Calculated properties

An As_{N} center in β-N4Si3 in P63/m (charge +2, on the N site with 3 Si at 1.73 Å, atom: N with 3 Si at 1.89 Å and 1 As at 2.05 Å, 2.0 Å from the defect) was studied in r2SCAN, where its ground-state q_Bader(N) equals -2.03 e and its Bader charge difference Δq of N (defective minus pristine crystal) equals 0.28 e.